First-principles data

When Cd4ZnSe3STe (C2) (C2 order with 40% unlike pairs) is calculated with SevenNet-l3i5 (machine-learned potential), the volume is 28.9 Å³/atom.
We ran DFT-PBEsol on Bi2STeH2 (P-3m1) and found that its volume is 18.6 Å³/atom.
We ran MACE-MPA-0 (machine-learned potential) on Fe4CoPd2Ni (P4/mmm) and found that its shear modulus (Hill average) is 65.06 GPa, its Young's modulus (Hill average) is 171.8 GPa, its elastic constant C11 is 264.2 GPa, its elastic constant C12 is 62.03 GPa, its elastic constant C13 is 135.2 GPa and its elastic constant C33 is 251.1 GPa.
When Cs2PdNiH6 (P-3m1) is calculated with DFT-HSE06, the elastic constant C13 is 6.62 GPa, the elastic constant C33 is 119.8 GPa, the elastic constant C44 is 3.35 GPa, the Poisson's ratio (Hill average) is 0.319, the longitudinal speed of sound in a polycrystal is 2.917 km/s and the transverse speed of sound in a polycrystal is 1.504 km/s.